Calculated properties

Within r²SCAN, B₂Ho₂Na₂O₁₀Te [P2₁/c, no. 14] is found to have a Frohlich constant for electrons of 2.71, an electron polaron binding energy of 172 meV, a polaron mass for electrons of 1.2 mₑ, a Frohlich coupling strength for holes of 12.4 and an effective longitudinal optical phonon frequency of 61 meV.

Within r²SCAN, CsAs3O8 [C2/c] is found to have a Frohlich constant for electrons of 2.78, an electron polaron binding energy of 138 meV, a polaron mass for electrons of 0.88 mₑ, a Frohlich coupling strength for holes of 6.94 and an effective longitudinal optical phonon frequency of 48 meV.

Within r²SCAN+rVV10 and r²SCAN, CaBi2F12 [P-1] is found to have a Frohlich constant for electrons of 5.51 and an effective longitudinal optical phonon frequency of 36 meV.

Within r²SCAN, Y₂WO₆ (yttrium oxytungstate) [P2₁2₁2₁, no. 19] is found to have a Frohlich constant for electrons of 7.10 and an effective longitudinal optical phonon frequency of 74 meV.